Computed values

According to r²SCAN+U, NaYVO4 [P4/nmm, No. 129] has a largest atomic magnetic moment of 0.70 μ_B, a spontaneous magnetization of 0.00 T and an energy of the lowest non-ferromagnetic order relative to the ferromagnetic state of -36 meV per magnetic atom. At the r²SCAN+rVV10 level, FeTiF6 [R-3, No. 148] shows a largest atomic magnetic moment of 3.54 μ_B, a spontaneous magnetization of 0.47 T and an energy of the lowest non-ferromagnetic order relative to the ferromagnetic state of 1 meV per magnetic atom. According to r2SCAN, Tl3Fe5O9 [P-1] has a largest atomic magnetic moment of 3.85 μ_B, a spontaneous magnetization of 0.00 T and an energy of the lowest non-ferromagnetic order relative to the ferromagnetic state of -291 meV per magnetic atom. At the r2SCAN level, Y2Mn3Ru [R-3m, No. 166] (remark: the magnetic order is undecided) shows a largest atomic magnetic moment of 3.67 μ_B, a spontaneous magnetization of 0.00 T, an unsigned degree of spin polarisation at EF of 0.0 % and an energy of the lowest non-ferromagnetic order relative to the ferromagnetic state of -238 meV per magnetic atom.